First-principles data

Fe2P-type Pd2Si; PBEsol + Boltzmann transport (remark: the same calculation in r2SCAN missed its lab check); a-axis phonon-limited resistivity at 373 K: 29.0 micro-ohm cm; phonon-limited electrical resistivity along c at 373 K: 21.1 micro-ohm cm; average electrical resistivity over crystal directions at 373 K, phonon scattering only: 25.7 micro-ohm cm
CrB-type ScSi in Cmcm; PBEsol + Boltzmann transport (remark: the same calculation in r2SCAN missed its lab check); a-axis phonon-limited resistivity at 373 K: 58.4 micro-ohm cm; phonon-limited electrical resistivity along b at 373 K: 37.4 micro-ohm cm; phonon-limited electrical resistivity along c at 373 K: 11.1 micro-ohm cm; average electrical resistivity over crystal directions at 373 K, phonon scattering only: 22.5 micro-ohm cm
phi-AgIn2 in I4/mcm; r2SCAN + SOC + Boltzmann transport (remark: the same calculation in r2SCAN missed its lab check); a-axis phonon-limited resistivity at 373 K: 16.7 micro-ohm cm; phonon-limited electrical resistivity along c at 373 K: 18.3 micro-ohm cm; average electrical resistivity over crystal directions at 373 K, phonon scattering only: 17.2 micro-ohm cm
LuNi4B in P6/mmm, No. 191; r2SCAN + SOC + Boltzmann transport (remark: the same calculation in r2SCAN missed its lab check); a-axis phonon-limited resistivity at 373 K: 35.6 micro-ohm cm; phonon-limited electrical resistivity along c at 373 K: 13.4 micro-ohm cm; average electrical resistivity over crystal directions at 373 K, phonon scattering only: 22.9 micro-ohm cm
LuSi in Cmcm; RPBE + Boltzmann transport (remark: the same calculation in r2SCAN missed its lab check); a-axis phonon-limited resistivity at 373 K: 70.9 micro-ohm cm; phonon-limited electrical resistivity along b at 373 K: 43.3 micro-ohm cm; phonon-limited electrical resistivity along c at 373 K: 12.9 micro-ohm cm; average electrical resistivity over crystal directions at 373 K, phonon scattering only: 26.2 micro-ohm cm
LuPdIn in P-62m, No. 189; PBEsol + Boltzmann transport (remark: the same calculation in r2SCAN missed its lab check); a-axis phonon-limited resistivity at 373 K: 72.0 micro-ohm cm; phonon-limited electrical resistivity along c at 373 K: 30.6 micro-ohm cm; average electrical resistivity over crystal directions at 373 K, phonon scattering only: 49.6 micro-ohm cm
Ta2N in P-3m1; r2SCAN + SOC + Boltzmann transport (remark: the same calculation in r2SCAN missed its lab check); a-axis phonon-limited resistivity at 373 K: 32.4 micro-ohm cm; phonon-limited electrical resistivity along c at 373 K: 17.7 micro-ohm cm; average electrical resistivity over crystal directions at 373 K, phonon scattering only: 25.4 micro-ohm cm
δ-Pd2Al3; RPBE + Boltzmann transport (remark: the same calculation in r2SCAN missed its lab check); a-axis phonon-limited resistivity at 373 K: 8.44 micro-ohm cm; phonon-limited electrical resistivity along c at 373 K: 11.5 micro-ohm cm; average electrical resistivity over crystal directions at 373 K, phonon scattering only: 9.26 micro-ohm cm
γ-TiCu in P4/nmm, No. 129; r2SCAN + Boltzmann transport (remark: this method missed its lab check); a-axis phonon-limited resistivity at 373 K: 21.1 micro-ohm cm; phonon-limited electrical resistivity along c at 373 K: 33.4 micro-ohm cm; average electrical resistivity over crystal directions at 373 K, phonon scattering only: 24.1 micro-ohm cm
Al5W in P6_322, No. 182; r2SCAN + SOC + Boltzmann transport (remark: the same calculation in r2SCAN missed its lab check); a-axis phonon-limited resistivity at 373 K: 12.6 micro-ohm cm; phonon-limited electrical resistivity along c at 373 K: 19.4 micro-ohm cm; average electrical resistivity over crystal directions at 373 K, phonon scattering only: 14.3 micro-ohm cm
LiIr in P-6m2; RPBE + Boltzmann transport (remark: the same calculation in r2SCAN missed its lab check); a-axis phonon-limited resistivity at 373 K: 8.71 micro-ohm cm; phonon-limited electrical resistivity along c at 373 K: 2120 micro-ohm cm; average electrical resistivity over crystal directions at 373 K, phonon scattering only: 13.0 micro-ohm cm
LuPd2Si2 in I4/mmm, No. 139; PBEsol + Boltzmann transport (remark: the same calculation in r2SCAN missed its lab check); a-axis phonon-limited resistivity at 373 K: 29.7 micro-ohm cm; phonon-limited electrical resistivity along c at 373 K: 12.5 micro-ohm cm; average electrical resistivity over crystal directions at 373 K, phonon scattering only: 20.3 micro-ohm cm
CaZn5 in P6/mmm; r2SCAN + Boltzmann transport (remark: this method missed its lab check); a-axis phonon-limited resistivity at 373 K: 18.1 micro-ohm cm; phonon-limited electrical resistivity along c at 373 K: 11.8 micro-ohm cm; average electrical resistivity over crystal directions at 373 K, phonon scattering only: 15.4 micro-ohm cm
MgAl2 in I4_1/amd, No. 141; PBEsol + Boltzmann transport (remark: the same calculation in r2SCAN missed its lab check); a-axis phonon-limited resistivity at 373 K: 7.08 micro-ohm cm; phonon-limited electrical resistivity along c at 373 K: 8.12 micro-ohm cm; average electrical resistivity over crystal directions at 373 K, phonon scattering only: 7.40 micro-ohm cm
C49 TiSi2 in Cmcm, No. 63; RPBE + Boltzmann transport (remark: the same calculation in r2SCAN missed its lab check); a-axis phonon-limited resistivity at 373 K: 20.2 micro-ohm cm; phonon-limited electrical resistivity along b at 373 K: 52.0 micro-ohm cm; phonon-limited electrical resistivity along c at 373 K: 19.3 micro-ohm cm; average electrical resistivity over crystal directions at 373 K, phonon scattering only: 24.9 micro-ohm cm
δ-AuSn in P63/mmc; RPBE + Boltzmann transport (remark: the same calculation in r2SCAN missed its lab check); a-axis phonon-limited resistivity at 373 K: 15.1 micro-ohm cm; phonon-limited electrical resistivity along c at 373 K: 21.7 micro-ohm cm; average electrical resistivity over crystal directions at 373 K, phonon scattering only: 16.8 micro-ohm cm